Relaxed structures from a DFT study of Si on Hf's site next to Sn on Hf's site in HfO2 (P21/c)

They can include metastable forms and reference structures, such as a clean host or a free molecule. Learned potentials proposed many of the starting structures, and made any amorphous part.

A periodic cell (Hf46O96SiSn, charge +1, net moment 1 μB), relaxed in HSE06:
144
Lattice="-4.2463 10.3485 -5.2284 4.2463 10.3485 5.2284 11.134 -5.1742 -5.2284" pbc="T T T"
Hf 7.816 7.564 -8.986
O 6.094 6.552 -8.179
O 6.617 3.865 -7.86
O 6.696 9.102 -7.72
O 8.505 6.847 -7.057
O 3.431 6.853 -7.064
O 8.507 1.756 -7.023
Hf 5.165 2.844 -6.758
Hf -0.009 7.977 -6.754
Hf 5.125 7.956 -6.814
Hf 7.348 0.221 -6.32
Hf 2.212 5.38 -6.315
Hf 2.224 10.551 -6.318
Hf 7.377 10.563 -6.332
O 6.189 6.159 -6.08
O 9.068 -0.874 -6.025
O 3.881 4.252 -6.009
O 8.847 4.485 -6.01
Si 7.808 5.768 -6.047
O 9.04 9.419 -5.994
O -1.196 9.463 -6.017
O 3.948 9.459 -6.029
O 10.909 -3.844 -5.364
O 5.775 1.267 -5.36
O 10.899 1.348 -5.355
O 5.781 11.606 -5.357
O 10.886 11.681 -5.364
O 0.646 6.499 -5.329
O 10.87 6.513 -5.335
O 0.652 11.67 -5.338
O 6.185 8.792 -5.074
O 1.124 9.014 -5.109
O 6.128 3.718 -5.031
O 3.022 6.108 -4.489
O 8.083 6.224 -4.477
O 8.092 11.213 -4.452
O -2.143 11.256 -4.458
O 8.105 0.897 -4.44
O 2.963 11.22 -4.43
Hf 4.656 4.857 -4.156
Hf 4.656 10.118 -4.152
Hf 9.796 15.223 -4.163
Hf 9.8 -0.204 -4.145
Hf 9.811 4.969 -4.068
Hf -0.446 10.139 -4.147
Hf 9.83 10.155 -4.14
Hf 6.886 2.353 -3.705
Hf 12.015 2.368 -3.718
Hf 1.778 7.535 -3.712
Hf 12.034 7.547 -3.695
Hf 1.778 12.716 -3.701
Hf 6.897 12.693 -3.684
Hf 11.995 12.77 -3.697
Sn 6.967 7.694 -3.53
O 8.606 -1.681 -3.401
O 3.451 3.494 -3.367
O 8.583 3.518 -3.392
O -1.656 8.675 -3.39
O 3.464 8.668 -3.385
O -1.642 13.833 -3.373
O 3.477 13.808 -3.399
O 8.535 13.838 -3.395
O 8.665 8.702 -3.334
O 5.415 6.464 -2.948
O 5.327 1.257 -2.723
O 10.455 1.271 -2.742
O 10.448 6.425 -2.71
O 0.173 6.473 -2.712
O 0.192 11.617 -2.723
O 5.316 11.594 -2.724
O 10.472 11.583 -2.733
O 5.336 16.773 -2.721
O 5.81 -1.262 -2.496
O 0.663 3.934 -2.499
O 5.771 3.919 -2.455
O 10.928 3.912 -2.504
O 0.664 9.101 -2.487
O 5.816 9.111 -2.48
O 10.962 9.077 -2.485
O 0.679 14.276 -2.487
O 5.786 14.255 -2.496
O 12.789 1.66 -1.862
O 2.551 6.831 -1.863
O 2.516 1.7 -1.831
O 7.653 1.697 -1.808
O 7.691 6.863 -1.792
O 12.774 6.863 -1.822
O 2.51 12.048 -1.811
O 7.675 12.029 -1.83
O 2.522 17.239 -1.827
Hf -0.899 2.798 -1.531
Hf 4.224 2.793 -1.501
Hf 9.358 2.776 -1.52
Hf -0.94 8.003 -1.545
Hf 4.211 7.986 -1.537
Hf 9.419 7.989 -1.468
Hf 4.231 13.148 -1.521
Hf -0.845 13.181 -1.514
Hf 1.337 0.208 -1.105
Hf 1.325 5.396 -1.092
Hf 6.486 5.362 -1.098
Hf 11.597 5.372 -1.069
Hf 1.321 10.575 -1.091
Hf 6.487 10.589 -1.068
Hf 1.355 15.758 -1.084
O 13.279 4.234 -0.795
O 3.018 4.263 -0.764
O 8.17 4.268 -0.778
O 3.006 9.43 -0.785
O 8.164 9.433 -0.759
O 3.047 14.647 -0.791
O 4.903 6.482 -0.199
O 10.018 6.482 -0.098
O 4.885 11.674 -0.111
O 0.253 19.359 0.046
O 0.244 3.849 0.117
O 5.357 3.838 0.133
O 10.472 3.802 0.11
O 0.101 9.037 0.102
O 5.342 9.008 0.104
O 10.513 8.999 0.125
O 0.249 14.195 0.113
O 5.357 14.195 0.122
O 7.203 6.035 0.796
O 12.337 6.043 0.778
O 2.09 6.078 0.769
O 2.057 11.213 0.79
O 7.214 11.245 0.802
O 2.07 16.409 0.804
Hf 8.921 4.94 1.098
Hf 3.795 4.963 1.075
Hf 3.789 10.128 1.08
Hf 8.929 10.136 1.091
Hf 3.776 15.321 1.09
Hf 6.04 7.549 1.501
Hf 11.155 7.521 1.532
Hf 6 12.72 1.53
O 7.735 8.643 1.827
O 2.576 8.654 1.813
O 2.606 13.804 1.813
O 4.462 6.442 2.459
O 4.44 11.606 2.49
O 4.919 9.096 2.695
Hf 3.369 7.965 3.663

A periodic cell (Hf46O96SiSn), relaxed in HSE06:
144
Lattice="-4.2463 10.3485 -5.2284 4.2463 10.3485 5.2284 11.134 -5.1742 -5.2284" pbc="T T T"
Hf 7.748 7.523 -8.981
O 6.091 6.606 -8.243
O 6.62 3.879 -7.841
O 6.69 9.117 -7.715
O 3.439 6.841 -7.065
O 8.503 1.758 -7.019
O 8.419 6.852 -6.986
Hf 5.167 2.847 -6.762
Hf 5.191 7.867 -6.815
Hf -0.011 7.974 -6.752
Hf 7.348 0.221 -6.318
Hf 2.221 5.383 -6.309
Hf 2.247 10.533 -6.309
Hf 7.359 10.564 -6.327
O 9.063 -0.879 -6.023
O 3.889 4.257 -6.01
O 8.802 4.495 -5.965
O 3.961 9.43 -6.021
O 9.035 9.434 -5.985
O -1.189 9.461 -6.014
Si 7.732 5.778 -5.946
O 6.12 6.181 -5.728
O 10.941 -3.856 -5.445
O 5.771 1.249 -5.362
O 10.896 1.352 -5.352
O 5.78 11.619 -5.356
O 10.881 11.692 -5.357
O 0.648 6.5 -5.323
O 10.878 6.511 -5.334
O 0.658 11.673 -5.339
O 6.217 8.83 -5.074
O 1.126 9.011 -5.103
O 6.14 3.679 -5.037
O 3.031 6.116 -4.484
O -2.152 11.245 -4.451
O 8.095 11.231 -4.45
O 8.106 0.897 -4.441
O 8.165 6.249 -4.405
O 2.965 11.216 -4.425
Hf 4.723 4.908 -4.191
Hf 4.663 10.11 -4.161
Hf 9.79 -0.222 -4.129
Hf 9.818 4.967 -4.061
Hf -0.452 10.145 -4.148
Hf 9.822 10.16 -4.134
Hf 9.82 15.304 -4.131
Hf 6.891 2.343 -3.7
Hf 12.012 2.367 -3.711
Hf 1.782 7.536 -3.704
Hf 12.031 7.551 -3.696
Hf 1.771 12.714 -3.702
Hf 6.912 12.713 -3.684
Hf 11.984 12.789 -3.695
Sn 6.959 7.686 -3.541
O 8.583 -1.666 -3.383
O 3.481 3.516 -3.382
O 8.59 3.51 -3.381
O -1.659 8.681 -3.379
O 3.465 8.668 -3.374
O 3.472 13.81 -3.404
O 8.542 13.868 -3.391
O 8.65 8.721 -3.32
O -1.668 13.817 -3.349
O 5.405 6.483 -2.883
O 5.335 1.258 -2.723
O 10.451 1.275 -2.739
O 10.459 6.431 -2.702
O 0.166 6.479 -2.708
O 0.18 11.616 -2.72
O 5.324 11.603 -2.731
O 10.471 11.59 -2.732
O 5.334 16.777 -2.712
O 5.801 -1.262 -2.49
O 0.669 3.945 -2.503
O 5.795 3.937 -2.462
O 10.934 3.914 -2.497
O 0.66 9.104 -2.483
O 5.813 9.115 -2.481
O 10.959 9.081 -2.484
O 0.663 14.264 -2.479
O 5.784 14.263 -2.495
O 12.78 1.674 -1.851
O 2.535 1.707 -1.842
O 7.659 1.692 -1.798
O 2.543 6.837 -1.847
O 7.681 6.879 -1.775
O 12.781 6.87 -1.828
O 2.509 12.049 -1.816
O 7.677 12.035 -1.832
O 2.515 17.238 -1.82
Hf -0.89 2.801 -1.542
Hf 4.235 2.808 -1.518
Hf 9.357 2.783 -1.514
Hf -0.952 8.011 -1.536
Hf 4.215 7.984 -1.528
Hf 9.412 7.992 -1.465
Hf -0.889 13.169 -1.509
Hf 4.231 13.151 -1.527
Hf 1.348 0.213 -1.124
Hf 1.318 5.396 -1.083
Hf 6.478 5.376 -1.085
Hf 11.602 5.381 -1.064
Hf 1.319 10.578 -1.092
Hf 6.486 10.595 -1.078
Hf 1.338 15.756 -1.08
O 3.013 4.26 -0.755
O 8.166 4.277 -0.775
O 13.289 4.264 -0.791
O 3.007 9.438 -0.784
O 8.16 9.437 -0.753
O 3.041 14.651 -0.793
O 4.893 6.487 -0.172
O 10.005 6.487 -0.096
O 4.893 11.68 -0.128
O 0.228 3.842 0.117
O 5.351 3.842 0.136
O 10.472 3.812 0.112
O 0.102 9.038 0.099
O 5.344 9.011 0.107
O 10.509 8.999 0.128
O 0.235 14.197 0.115
O 5.355 14.202 0.118
O 0.258 19.375 0.057
O 7.2 6.039 0.808
O 2.079 6.068 0.784
O 12.317 6.052 0.774
O 2.061 11.22 0.789
O 7.219 11.251 0.795
O 2.063 16.417 0.805
Hf 3.772 4.939 1.096
Hf 8.922 4.949 1.1
Hf 3.792 10.135 1.077
Hf 8.928 10.136 1.092
Hf 3.771 15.33 1.087
Hf 6.026 7.545 1.511
Hf 11.163 7.532 1.544
Hf 6.03 12.741 1.519
O 7.724 8.645 1.832
O 2.576 8.657 1.814
O 2.605 13.813 1.806
O 4.452 6.434 2.473
O 4.464 11.618 2.453
O 4.913 9.096 2.698
Hf 3.355 7.985 3.682

A periodic cell (Hf46O96SiSn, charge -2), relaxed in HSE06:
144
Lattice="-4.2463 10.3485 -5.2284 4.2463 10.3485 5.2284 11.134 -5.1742 -5.2284" pbc="T T T"
Hf 7.742 7.546 -8.967
O 6.092 6.635 -8.081
O 6.705 9.114 -7.74
O 6.837 4.308 -7.477
O 8.562 6.636 -7.195
O 8.56 1.709 -7.052
O 3.333 6.902 -7.055
Hf -0.022 7.972 -6.772
Hf 5.097 7.954 -6.751
Hf 5.141 2.858 -6.677
Si 7.832 5.302 -6.52
Hf 7.344 0.234 -6.325
Hf 2.19 5.403 -6.307
Hf 2.209 10.544 -6.316
Hf 7.341 10.567 -6.334
O 9.051 4.285 -6.152
O 9.041 -0.902 -6.025
O 3.885 4.328 -6.026
O 9.048 9.433 -6.023
O -1.201 9.458 -6.034
O 3.93 9.486 -6.015
O 10.934 -3.838 -5.372
O 5.745 1.247 -5.376
O 0.595 6.517 -5.35
O 0.656 11.679 -5.351
O 10.872 1.307 -5.337
O 5.793 11.688 -5.335
O 10.91 11.695 -5.342
O 5.258 6.765 -5.133
O 1.119 9.01 -5.131
O 6.296 9.067 -5.137
O 6.056 3.688 -4.991
O 7.531 5.959 -5.036
O -2.136 11.26 -4.492
O 8.053 0.845 -4.438
O 2.82 5.965 -4.369
O 2.963 11.215 -4.417
O 8.113 11.259 -4.423
Hf 4.666 4.992 -4.156
Hf -0.445 10.145 -4.16
Hf 4.684 10.129 -4.158
Hf 9.778 -0.221 -4.133
Sn 9.539 5.042 -4.077
Hf 9.796 10.138 -4.139
Hf 9.817 15.403 -4.097
Hf 6.8 7.502 -3.806
Hf 6.858 2.326 -3.675
Hf 11.991 2.427 -3.694
Hf 12.066 7.547 -3.711
Hf 1.778 7.554 -3.702
Hf 1.784 12.705 -3.704
Hf 12.091 12.713 -3.71
Hf 6.954 12.752 -3.678
O 8.623 8.549 -3.507
O 8.543 -1.651 -3.402
O 8.586 3.289 -3.394
O 3.471 3.478 -3.382
O -1.602 8.642 -3.426
O 3.482 8.64 -3.404
O -1.67 13.812 -3.383
O 3.475 13.831 -3.4
O 8.723 13.866 -3.344
O 0.211 11.605 -2.759
O 5.291 1.224 -2.728
O 10.455 1.244 -2.723
O 0.2 6.443 -2.72
O 5.326 6.406 -2.653
O 5.375 11.61 -2.746
O 10.484 11.743 -2.73
O 5.29 16.778 -2.727
O 5.784 -1.263 -2.519
O 0.698 3.935 -2.511
O 10.654 6.627 -2.537
O 0.696 9.107 -2.534
O 5.807 9.068 -2.531
O 10.884 9.201 -2.522
O 0.662 14.248 -2.478
O 5.805 14.269 -2.484
O 11.008 3.837 -2.364
O 5.8 3.902 -2.442
O 7.715 6.736 -2.011
O 12.938 6.8 -1.856
O 2.533 1.695 -1.837
O 7.617 1.68 -1.764
O 12.806 1.688 -1.816
O 2.508 6.9 -1.798
O 2.544 12.038 -1.84
O 7.672 12.095 -1.785
O 2.516 17.218 -1.833
Hf 9.358 7.94 -1.581
Hf -0.873 2.816 -1.544
Hf 4.231 2.809 -1.523
Hf 9.361 2.785 -1.521
Hf -0.826 7.965 -1.528
Hf 4.232 7.975 -1.523
Hf 4.228 13.147 -1.532
Hf -0.871 13.154 -1.537
Hf 1.348 0.22 -1.099
Hf 1.332 5.401 -1.071
Hf 6.461 5.377 -1.086
Hf 11.608 5.403 -1.087
Hf 1.325 10.556 -1.071
Hf 6.469 10.567 -1.108
Hf 1.321 15.735 -1.086
O 3.028 4.286 -0.772
O 8.177 4.27 -0.78
O 8.138 9.432 -0.831
O 3.078 9.481 -0.794
O 3.035 14.634 -0.788
O 13.334 4.304 -0.745
O -0.082 11.822 -0.189
O 4.875 6.504 -0.093
O 9.978 6.481 -0.09
O 4.902 11.672 -0.139
O 0.316 8.961 0.032
O 0.231 3.849 0.103
O 5.346 3.849 0.146
O 5.38 9.014 0.112
O 10.472 8.985 0.083
O 5.338 14.177 0.109
O 0.244 14.262 0.129
O 10.511 3.857 0.178
O 0.249 19.392 0.21
O 2.065 6.068 0.805
O 7.22 6.09 0.753
O 12.333 6.089 0.782
O 2.124 11.238 0.788
O 7.212 11.223 0.772
O 2.099 16.427 0.78
Hf 3.762 4.96 1.102
Hf 8.932 4.962 1.086
Hf 3.802 10.132 1.088
Hf 8.916 10.11 1.053
Hf 3.82 15.314 1.081
Hf 6.005 7.535 1.527
Hf 11.122 7.558 1.52
Hf 6.043 12.722 1.515
O 7.711 8.641 1.809
O 2.611 8.651 1.835
O 2.61 13.862 1.826
O 4.448 6.411 2.507
O 4.49 11.606 2.472
O 4.921 9.077 2.754
Hf 3.333 7.992 3.731

A periodic cell (Hf46O96SiSn, charge +1, net moment 1 μB), relaxed in DD-r2SCAN (22% exact exchange):
144
Lattice="-4.2408 10.328 -5.2028 4.2408 10.328 5.2028 11.0645 -5.164 -5.2028" pbc="T T T"
Hf 7.757 7.554 -8.938
O 6.02 6.538 -8.137
O 6.57 3.877 -7.821
O 6.647 9.079 -7.682
O 8.43 1.774 -6.97
O 8.413 6.842 -7.001
O 3.38 6.861 -7.012
Hf 5.08 7.938 -6.761
Hf 5.126 2.835 -6.726
Hf -0.026 7.959 -6.719
Hf 7.294 0.22 -6.287
Hf 2.183 5.368 -6.283
Hf 2.193 10.532 -6.285
Hf 7.315 10.536 -6.295
O 9.022 -0.851 -6.011
O 3.861 4.262 -6.002
O 8.783 4.489 -5.983
Si 7.725 5.755 -5.996
O 6.114 6.157 -5.993
O 8.989 9.415 -5.978
O -1.193 9.467 -6.006
O 3.924 9.46 -6.009
O 10.831 -3.833 -5.325
O 5.726 1.267 -5.329
O 10.823 1.352 -5.321
O 0.622 6.491 -5.296
O 10.795 6.503 -5.304
O 5.73 11.593 -5.322
O 0.627 11.655 -5.308
O 10.812 11.66 -5.334
O 1.109 8.997 -5.087
O 6.107 3.709 -5.021
O 6.155 8.791 -5.05
O 2.989 6.085 -4.454
O 8.041 0.875 -4.398
O 8.027 6.202 -4.432
O -2.158 11.219 -4.421
O 2.921 11.183 -4.389
O 8.024 11.169 -4.411
Hf 4.648 4.867 -4.157
Hf 9.736 15.187 -4.151
Hf 9.743 -0.202 -4.121
Hf -0.452 10.125 -4.126
Hf 4.624 10.107 -4.125
Hf 9.772 10.14 -4.118
Hf 9.753 4.965 -4.048
Hf 6.843 2.354 -3.687
Hf 11.943 2.367 -3.697
Hf 1.758 7.526 -3.691
Hf 11.964 7.537 -3.677
Hf 1.756 12.698 -3.682
Hf 6.848 12.671 -3.666
Hf 11.928 12.751 -3.68
Sn 6.926 7.685 -3.515
O 8.573 -1.7 -3.397
O 3.449 3.482 -3.376
O 8.546 3.495 -3.388
O -1.646 8.646 -3.386
O 3.451 8.637 -3.382
O -1.63 13.787 -3.371
O 3.464 13.765 -3.398
O 8.503 13.781 -3.404
O 8.627 8.668 -3.332
O 5.379 6.464 -2.927
O 5.289 1.258 -2.705
O 10.39 1.264 -2.719
O 10.386 6.413 -2.69
O 0.157 6.462 -2.692
O 0.175 11.593 -2.704
O 5.274 11.573 -2.701
O 10.408 11.566 -2.717
O 5.297 16.74 -2.701
O 5.783 -1.255 -2.487
O 0.661 3.932 -2.49
O 5.752 3.922 -2.457
O 10.876 3.908 -2.495
O 0.659 9.087 -2.478
O 5.79 9.1 -2.472
O 10.909 9.066 -2.477
O 0.671 14.249 -2.48
O 5.759 14.23 -2.487
O 2.489 1.724 -1.804
O 7.598 1.715 -1.779
O 12.708 1.674 -1.834
O 2.522 6.839 -1.835
O 7.636 6.874 -1.766
O 12.694 6.872 -1.794
O 2.477 12.049 -1.783
O 7.619 12.025 -1.804
O 2.49 17.227 -1.799
Hf -0.896 2.791 -1.521
Hf 4.206 2.794 -1.501
Hf 9.31 2.771 -1.509
Hf -0.945 7.993 -1.53
Hf 4.192 7.97 -1.531
Hf 9.372 7.974 -1.46
Hf -0.849 13.148 -1.504
Hf 4.207 13.122 -1.51
Hf 1.328 0.21 -1.101
Hf 1.313 5.387 -1.086
Hf 6.453 5.354 -1.094
Hf 11.534 5.362 -1.065
Hf 1.312 10.552 -1.084
Hf 6.452 10.569 -1.06
Hf 1.342 15.724 -1.079
O 13.226 4.245 -0.814
O 3.015 4.276 -0.776
O 8.145 4.284 -0.79
O 3.007 9.436 -0.798
O 8.136 9.435 -0.769
O 3.044 14.642 -0.802
O 4.873 6.474 -0.192
O 9.965 6.476 -0.09
O 4.857 11.658 -0.102
O 0.26 19.318 0.04
O 0.252 3.841 0.114
O 5.341 3.833 0.124
O 10.43 3.798 0.107
O 0.109 9.024 0.097
O 5.326 8.991 0.099
O 10.472 8.983 0.121
O 0.254 14.165 0.107
O 5.339 14.171 0.119
O 2.068 6.047 0.784
O 7.159 6.008 0.81
O 12.269 6.013 0.791
O 2.036 11.173 0.806
O 7.171 11.207 0.818
O 2.047 16.361 0.819
Hf 8.883 4.937 1.095
Hf 3.784 4.959 1.068
Hf 3.778 10.115 1.077
Hf 8.893 10.122 1.088
Hf 3.763 15.298 1.089
Hf 6.016 7.54 1.493
Hf 11.106 7.512 1.526
Hf 5.983 12.707 1.524
O 2.585 8.617 1.784
O 7.72 8.608 1.802
O 2.614 13.76 1.788
O 4.443 6.428 2.451
O 4.424 11.585 2.486
O 4.911 9.083 2.677
Hf 3.366 7.945 3.642

A periodic cell (Hf46O96SiSn), relaxed in DD-r2SCAN (22% exact exchange):
144
Lattice="-4.2408 10.328 -5.2028 4.2408 10.328 5.2028 11.0645 -5.164 -5.2028" pbc="T T T"
Hf 7.684 7.509 -8.935
O 6.035 6.589 -8.192
O 6.577 3.882 -7.798
O 6.643 9.097 -7.682
O 8.429 1.771 -6.97
O 3.391 6.846 -7.015
O 8.348 6.843 -6.936
Hf 5.146 7.851 -6.778
Hf 5.129 2.839 -6.729
Hf -0.028 7.954 -6.718
Hf 7.294 0.218 -6.287
Hf 2.192 5.369 -6.278
Hf 2.217 10.51 -6.279
Hf 7.302 10.537 -6.294
O 9.017 -0.858 -6.011
O 3.867 4.264 -5.997
O 3.938 9.429 -6.005
O 8.985 9.428 -5.97
O -1.186 9.461 -6.002
O 8.751 4.489 -5.947
Si 7.67 5.755 -5.914
O 6.064 6.167 -5.689
O 10.866 -3.85 -5.412
O 5.722 1.252 -5.33
O 10.821 1.352 -5.321
O 0.624 6.489 -5.292
O 10.802 6.498 -5.303
O 5.731 11.6 -5.323
O 0.635 11.652 -5.31
O 10.807 11.669 -5.327
O 6.184 8.811 -5.054
O 1.112 8.991 -5.082
O 6.115 3.677 -5.022
O 8.043 0.879 -4.404
O 2.996 6.089 -4.448
O 8.095 6.213 -4.372
O -2.164 11.207 -4.417
O 2.926 11.175 -4.387
O 8.029 11.184 -4.41
Hf 4.699 4.907 -4.178
Hf 9.734 -0.218 -4.109
Hf -0.458 10.128 -4.128
Hf 4.632 10.094 -4.138
Hf 9.765 10.141 -4.113
Hf 9.766 15.278 -4.11
Hf 9.763 4.96 -4.04
Hf 6.847 2.343 -3.683
Hf 11.942 2.365 -3.692
Hf 1.761 7.524 -3.684
Hf 11.962 7.539 -3.679
Hf 1.752 12.692 -3.684
Hf 6.868 12.69 -3.666
Hf 11.916 12.765 -3.678
Sn 6.918 7.671 -3.525
O 8.543 -1.676 -3.381
O 3.471 3.494 -3.384
O 8.553 3.486 -3.378
O -1.647 8.647 -3.377
O 3.452 8.634 -3.372
O 3.461 13.764 -3.404
O 8.512 13.817 -3.396
O 8.613 8.68 -3.323
O -1.658 13.773 -3.346
O 5.369 6.474 -2.867
O 5.297 1.255 -2.706
O 10.387 1.269 -2.72
O 10.395 6.416 -2.684
O 0.153 6.463 -2.69
O 0.168 11.59 -2.702
O 5.284 11.578 -2.712
O 10.406 11.568 -2.716
O 5.295 16.742 -2.694
O 5.773 -1.258 -2.482
O 0.666 3.938 -2.496
O 5.769 3.933 -2.46
O 10.882 3.907 -2.488
O 0.657 9.086 -2.474
O 5.789 9.099 -2.475
O 10.905 9.067 -2.478
O 0.659 14.235 -2.473
O 5.758 14.235 -2.487
O 2.506 1.723 -1.818
O 7.605 1.707 -1.772
O 12.7 1.686 -1.824
O 2.515 6.84 -1.822
O 7.627 6.883 -1.753
O 12.701 6.876 -1.803
O 2.479 12.045 -1.79
O 7.624 12.029 -1.807
O 2.484 17.222 -1.795
Hf -0.887 2.792 -1.535
Hf 4.214 2.801 -1.513
Hf 9.311 2.775 -1.505
Hf -0.954 7.996 -1.524
Hf 4.196 7.964 -1.523
Hf 9.365 7.973 -1.459
Hf -0.888 13.136 -1.503
Hf 4.208 13.122 -1.519
Hf 1.338 0.211 -1.12
Hf 1.307 5.383 -1.078
Hf 6.444 5.363 -1.081
Hf 11.543 5.367 -1.058
Hf 1.31 10.552 -1.086
Hf 6.451 10.571 -1.073
Hf 1.327 15.721 -1.077
O 3.009 4.268 -0.767
O 8.141 4.288 -0.787
O 13.238 4.275 -0.805
O 3.007 9.438 -0.796
O 8.133 9.436 -0.766
O 3.038 14.641 -0.806
O 4.863 6.475 -0.167
O 9.952 6.478 -0.09
O 4.864 11.659 -0.122
O 0.233 3.83 0.112
O 5.335 3.833 0.128
O 10.43 3.805 0.108
O 0.113 9.021 0.096
O 5.327 8.992 0.1
O 10.467 8.982 0.122
O 0.242 14.165 0.109
O 5.336 14.173 0.114
O 0.265 19.333 0.053
O 2.058 6.036 0.797
O 7.156 6.009 0.82
O 12.25 6.022 0.787
O 2.04 11.178 0.803
O 7.174 11.209 0.808
O 2.043 16.366 0.818
Hf 3.76 4.932 1.09
Hf 8.885 4.943 1.096
Hf 3.78 10.118 1.072
Hf 8.89 10.119 1.088
Hf 3.758 15.303 1.084
Hf 6.001 7.532 1.503
Hf 11.113 7.521 1.536
Hf 6.007 12.721 1.511
O 2.585 8.62 1.788
O 7.708 8.608 1.806
O 2.613 13.765 1.78
O 4.445 11.593 2.447
O 4.433 6.418 2.465
O 4.905 9.079 2.68
Hf 3.352 7.965 3.664

A periodic cell (Hf46O96SiSn, charge -2), relaxed in DD-r2SCAN (22% exact exchange):
144
Lattice="-4.2408 10.328 -5.2028 4.2408 10.328 5.2028 11.0645 -5.164 -5.2028" pbc="T T T"
Hf 7.683 7.532 -8.919
O 6.044 6.609 -8.022
O 6.661 9.094 -7.705
O 6.801 4.287 -7.457
O 8.498 6.633 -7.147
O 8.484 1.729 -6.993
O 3.282 6.913 -7.003
Hf 5.055 7.938 -6.716
Hf -0.035 7.954 -6.735
Hf 5.101 2.845 -6.646
Si 7.772 5.293 -6.494
Hf 7.292 0.226 -6.292
Hf 2.165 5.39 -6.275
Hf 2.182 10.523 -6.285
Hf 7.29 10.542 -6.301
O 9.001 4.299 -6.125
O 9.002 -0.877 -6.013
O 3.872 4.344 -6.017
O 9.001 9.429 -6.007
O -1.193 9.458 -6.019
O 3.912 9.492 -6.003
O 10.864 -3.829 -5.336
O 5.7 1.244 -5.343
O 10.804 1.309 -5.304
O 0.578 6.508 -5.317
O 0.635 11.659 -5.32
O 5.747 11.668 -5.303
O 10.837 11.673 -5.306
O 5.2 6.769 -5.097
O 1.11 8.992 -5.106
O 6.26 9.048 -5.114
O 6.026 3.675 -4.977
O 7.446 5.931 -5.017
O -2.145 11.22 -4.454
O 7.988 0.814 -4.395
O 2.926 11.176 -4.379
O 8.051 11.216 -4.382
O 2.787 5.934 -4.329
Hf 9.726 -0.218 -4.111
Hf 4.644 4.987 -4.141
Sn 9.467 5.024 -4.057
Hf -0.448 10.127 -4.136
Hf 4.654 10.113 -4.135
Hf 9.744 10.12 -4.116
Hf 9.763 15.373 -4.075
Hf 6.762 7.491 -3.786
Hf 6.819 2.323 -3.66
Hf 11.924 2.425 -3.673
Hf 1.763 7.54 -3.683
Hf 11.996 7.535 -3.689
Hf 1.767 12.684 -3.685
Hf 6.912 12.73 -3.66
Hf 12.019 12.696 -3.685
O 8.588 8.513 -3.505
O 8.512 -1.671 -3.405
O 8.567 3.249 -3.41
O 3.465 3.454 -3.385
O -1.591 8.612 -3.417
O 3.468 8.611 -3.397
O -1.655 13.769 -3.38
O 3.467 13.784 -3.4
O 8.687 13.817 -3.344
O 5.256 1.221 -2.71
O 10.397 1.236 -2.701
O 0.187 6.429 -2.699
O 0.201 11.58 -2.739
O 5.338 11.585 -2.726
O 10.422 11.708 -2.71
O 5.254 16.741 -2.708
O 5.29 6.39 -2.635
O 5.759 -1.257 -2.51
O 0.702 3.93 -2.503
O 10.599 6.61 -2.52
O 0.693 9.089 -2.517
O 5.781 9.051 -2.522
O 10.839 9.178 -2.513
O 0.663 14.222 -2.47
O 5.781 14.243 -2.476
O 10.954 3.834 -2.36
O 5.78 3.898 -2.44
O 7.658 6.748 -1.977
O 2.507 1.713 -1.81
O 12.731 1.702 -1.788
O 12.865 6.805 -1.824
O 2.483 6.904 -1.773
O 2.518 12.032 -1.813
O 7.619 12.089 -1.757
O 2.489 17.205 -1.803
O 7.563 1.703 -1.738
Hf 9.314 7.92 -1.57
Hf -0.863 2.808 -1.535
Hf 4.214 2.803 -1.518
Hf 9.317 2.777 -1.512
Hf -0.826 7.948 -1.512
Hf 4.212 7.957 -1.513
Hf -0.866 13.123 -1.527
Hf 4.209 13.118 -1.523
Hf 1.342 0.217 -1.092
Hf 1.327 5.388 -1.066
Hf 6.427 5.363 -1.079
Hf 11.552 5.389 -1.082
Hf 1.316 10.534 -1.061
Hf 6.436 10.542 -1.101
Hf 1.315 15.702 -1.077
O 3.031 4.297 -0.784
O 8.152 4.281 -0.796
O 13.283 4.311 -0.755
O 8.115 9.433 -0.843
O 3.072 9.477 -0.8
O 3.036 14.626 -0.8
O -0.086 11.798 -0.179
O 4.849 6.494 -0.086
O 9.928 6.471 -0.083
O 4.875 11.651 -0.131
O 0.304 8.952 0.044
O 0.243 3.84 0.1
O 5.331 3.84 0.14
O 5.364 8.995 0.107
O 10.432 8.965 0.077
O 5.323 14.148 0.103
O 0.254 14.231 0.125
O 10.47 3.847 0.171
O 0.26 19.351 0.2
O 2.05 6.04 0.818
O 7.177 6.056 0.771
O 12.266 6.055 0.8
O 2.108 11.199 0.803
O 7.17 11.181 0.787
O 2.081 16.381 0.798
Hf 3.753 4.953 1.098
Hf 8.897 4.954 1.082
Hf 3.792 10.116 1.085
Hf 8.882 10.093 1.051
Hf 3.809 15.288 1.079
Hf 5.983 7.524 1.522
Hf 11.074 7.544 1.513
Hf 6.022 12.702 1.507
O 2.62 8.617 1.813
O 7.697 8.604 1.785
O 2.623 13.816 1.802
O 4.431 6.398 2.503
O 4.475 11.583 2.468
O 4.916 9.062 2.736
Hf 3.336 7.973 3.715
